TPSS run on hexagonal NbTe (space group P6₃/mmc, hexagonal), +2% biaxial strain in the (11-20) plane finished: density of states within about 0.2 eV of the Fermi energy = 0.546 states/eV per atom, average Fermi velocity = 3.497 10⁵ m/s
r²SCAN run on trigonal CrTiSiC₃ (space group P3m1, trigonal), on the lattice of WTiSiC3 finished: density of states within about 0.2 eV of the Fermi energy = 0.163 states/eV per atom, spin polarization P close to the Fermi level = 99.67 %, G_VRH = 50.95 GPa, Young's modulus (Voigt–Reuss–Hill average) = 137.7 GPa, elastic stiffness coefficient c11 = 312.3 GPa, elastic stiffness coefficient c12 = 99.26 GPa
r2SCAN+rVV10 run on hexagonal TiSe₂ (space group P6₃mc, hexagonal), +1.6% biaxial strain in the (0001) plane, other dimensions held finished: density of states within about 0.2 eV of the Fermi energy = 0.248 states/eV per atom
PBEsol run on orthorhombic YLuPt₂In₄ (space group Amm2, orthorhombic) finished: density of states within about 0.2 eV of the Fermi energy = 0.384 states/eV per atom
PBEsol run on rhombohedral TiGaF₆ (space group R3̄, rhombohedral) finished: density of states within about 0.2 eV of the Fermi energy = 0.743 states/eV per atom, spin polarization P close to the Fermi level = 100 %, G_VRH = 30.20 GPa, Young's modulus (Voigt–Reuss–Hill average) = 66.90 GPa, elastic stiffness coefficient c11 = 62.15 GPa, elastic stiffness coefficient c12 = -15.52 GPa
optPBE-vdW run on monoclinic Hf₂CoGe₂ (space group C2/m, monoclinic), at 15 GPa finished: density of states within about 0.2 eV of the Fermi energy = 0.507 states/eV per atom
PBEsol run on tetragonal Ba₂PtHgN (space group P4/mmm, tetragonal) finished: density of states within about 0.2 eV of the Fermi energy = 0.669 states/eV per atom
AM05 run on Pt4Pd4Ga (space group I4/mmm) finished: density of states within about 0.2 eV of the Fermi energy = 1.034 states/eV per atom
r²SCAN run on VNi (space group P4/mmm), -1% uniaxial strain along [001] finished: density of states within about 0.2 eV of the Fermi energy = 0.910 states/eV per atom, average Fermi velocity = 3.759 10⁵ m/s, elastic strain energy = 1.133 meV/atom, σ_uniaxial (tensile > 0) = -2.746 GPa
r²SCAN run on orthorhombic VHf₂TaSi₄ (space group Pmmm, orthorhombic) finished: density of states within about 0.2 eV of the Fermi energy = 0.450 states/eV per atom
GFN1-xTB (tight binding) run on Zr3S3Se2Te (space group P3m1) finished: density of states within about 0.2 eV of the Fermi energy = 0.544 states/eV per atom
HSE06 run on orthorhombic SrMg₂Hg₆ (space group Immm, orthorhombic) finished: density of states within about 0.2 eV of the Fermi energy = 0.320 states/eV per atom
M06-SX run on cubic Cu₇Cd (space group Fm3̄m, cubic) finished: density of states within about 0.2 eV of the Fermi energy = 0.213 states/eV per atom
r²SCAN run on tetragonal ordered BaIr₂In₁.₅Ga₀.₅ (space group P4̄m2, tetragonal) (remark: doubtful) finished: density of states within about 0.2 eV of the Fermi energy = 0.443 states/eV per atom
LDA run on monoclinic AgAu₃Ge (space group C2/c, monoclinic) finished: density of states within about 0.2 eV of the Fermi energy = 0.297 states/eV per atom
r²SCAN run on FeCoPI, two-dimensional crystal (remark: doubtful) finished: density of states within about 0.2 eV of the Fermi energy = 0.564 states/eV per atom
r2SCAN-L run on orthorhombic MnFe₅CoNi (space group Immm, orthorhombic) finished: density of states within about 0.2 eV of the Fermi energy = 0.864 states/eV per atom, spin polarization P close to the Fermi level = -15.53 %, maximum atom-resolved spin moment = 2.575 μB
MS-PBEl run on rhombohedral Ru₃CuGa₄ (space group R3̄m, rhombohedral), at 8 GPa finished: density of states within about 0.2 eV of the Fermi energy = 0.241 states/eV per atom
v2-sregTM run on orthorhombic LaZn₂GaAl (space group Imm2, orthorhombic) finished: density of states within about 0.2 eV of the Fermi energy = 0.293 states/eV per atom
r²SCAN run on IrNi4 (space group Immm) finished: density of states within about 0.2 eV of the Fermi energy = 1.269 states/eV per atom, spin polarization P close to the Fermi level = -50.98 %, maximum atom-resolved spin moment = 0.856 μB
PBEsol run on rhombohedral TcCuF₆ (space group R3̄, rhombohedral), -1.5% biaxial strain in the (0001) plane (remark: doubtful: the average over energy may be far from the value at the Fermi level itself, and can even change the other way) finished: density of states within about 0.2 eV of the Fermi energy = 1.490 states/eV per atom
BLYP run on trigonal TiRu₂MoN₄ (space group P3̄m1, trigonal), at 12 GPa finished: density of states within about 0.2 eV of the Fermi energy = 0.780 states/eV per atom
LAK run on orthorhombic Zr₂OF₅ (space group Imm2, orthorhombic), on the lattice of Ti2OF5 finished: density of states within about 0.2 eV of the Fermi energy = 0.590 states/eV per atom
r2SCAN+D3(BJ) run on monoclinic NbW₂S₃Te₃ (space group Cm, monoclinic) finished: density of states within about 0.2 eV of the Fermi energy = 0.371 states/eV per atom